{"compound": "TiN(111), with a full layer of O in the places of the next N, and H on one O in three", "system": "reaction O-H* + Ru(C6H6)(chd) → O-Ru(chd)(C6H6·H)* (Ru(C6H6)(chd) = (benzene)(1,3-cyclohexadiene)ruthenium), 0.93 nm² cell", "method": "optB88-vdW//r²SCAN+rVV10", "remark": "r2SCAN+rVV10 missed its lab check on barriers", "activation barrier (from the adsorbed state) [eV]": 1.90, "transition-state energy (relative to the separated reactants) [eV]": 0.85}
{"compound": "amorphous HfO2 with 6.7 OH/nm²", "system": "reaction C7H8N* + H* → toluidine at a full inhibitor layer of p-toluidine (bound by toluidine + OH* → C7H8N* + H2O; 4.2 per nm²), cell footprint 1.19 nm²", "method": "rev-vdW-DF2//r²SCAN+rVV10", "remark": "r2SCAN+rVV10 missed its lab check on layers' densities and losses; one patch of a glass that a learned potential made", "activation barrier [eV]": 0.60, "reaction energy (to the adsorbed products) [eV]": 0.27, "reaction energy (to the separated products) [eV]": 1.27, "desorption energy of the gaseous product [eV]": 1.00}